According to r2SCAN meta-GGA, intermetallic Y3Rh2IrIn3 (P-62m) has a permittivity at 633 nm (ε1) of 0.84 and a permittivity at 633 nm (ε2) of 13.
According to r2SCAN meta-GGA, intermetallic Y3Cu2Ga9 (Immm) has a permittivity at 633 nm (ε1) of 1.6 and a permittivity at 633 nm (ε2) of 29.
According to r2SCAN meta-GGA, the lanthanum iridium phosphide La2Ir5P3 (Ibam) has a permittivity at 633 nm (ε1) of 1.5 and a permittivity at 633 nm (ε2) of 19.
According to r2SCAN meta-GGA, intermetallic Ca2AgAl7 (P-4m2) has a permittivity at 633 nm (ε1) of 4.1 and a permittivity at 633 nm (ε2) of 30.
According to r2SCAN meta-GGA, intermetallic Ta5Ru6Ga (Immm) has a permittivity at 633 nm (ε1) of 11 and a permittivity at 633 nm (ε2) of 27.
At the r2SCAN meta-GGA level, La2PdZn4Al3 (P-4m2) shows a permittivity at 633 nm (ε1) of -6.0 and a permittivity at 633 nm (ε2) of 21.
At the r2SCAN meta-GGA level, Sc5CS4 (I4/mmm) shows a permittivity at 633 nm (ε1) of 1.8 and a permittivity at 633 nm (ε2) of 5.3.
At the r2SCAN meta-GGA level, the scandium hafnium titanium nitride Sc3Hf3TiN8 (R-3m) shows a permittivity at 633 nm (ε1) of 6.0 and a permittivity at 633 nm (ε2) of 0.72.